(101)-oriented ScTe<sub>4</sub> surface (No. 124), thickness t = 9.7 Å by DFT-PBEsol -> mean density of states in a window of roughly ±0.2 eV centred on E<sub>F</sub> 0.194 states/eV per atom
MnGa2S4 (R3m) by rev-vdW-DF2 -> mean density of states in a window of roughly ±0.2 eV centred on E<sub>F</sub> 0.305 states/eV per atom, spin polarization near E<sub>F</sub> -5.06 %, largest atomic spin magnetic moment 3.825 Bohr magnetons
CaPtAl, thin film exposing the (100) face, ca. 7 Å thick by DFT-PBEsol -> mean density of states in a window of roughly ±0.2 eV centred on E<sub>F</sub> 0.698 states/eV per atom
OsOCl<sub>2</sub> (No. 71) by DFT-r2SCAN -> mean density of states in a window of roughly ±0.2 eV centred on E<sub>F</sub> 0.217 states/eV per atom, Fermi velocity averaged over the Fermi surface 8.230 10⁵ m/s
(11-20)-oriented 2H-gold surface, thickness t = 8.6 Å by DFT (LDA) (remark: doubtful) -> mean density of states in a window of roughly ±0.2 eV centred on E<sub>F</sub> 0.223 states/eV per atom
Mg<sub>2</sub>RhAu (No. 123) by WC -> mean density of states in a window of roughly ±0.2 eV centred on E<sub>F</sub> 0.297 states/eV per atom, Fermi velocity averaged over the Fermi surface 6.464 10⁵ m/s
(100)-oriented RuZn<sub>3</sub> surface (No. 139), thickness t = 9.3 Å by DFT-PBEsol -> mean density of states in a window of roughly ±0.2 eV centred on E<sub>F</sub> 0.687 states/eV per atom
(110)-oriented Zr<sub>4</sub>NbPd<sub>3</sub> surface (No. 123), thickness t = 4.8 Å by HSEsol -> mean density of states in a window of roughly ±0.2 eV centred on E<sub>F</sub> 0.822 states/eV per atom